DFT results

- cubic calcium fluoride, interstitial Ti (Ti_i): DD-RSH-CAM (remark: the guest may have taken a host atom's site) Ti–F nearest-neighbour bond length for charge +4 1.87 Å, Ti–F nearest-neighbour bond length for charge +3 1.94 Å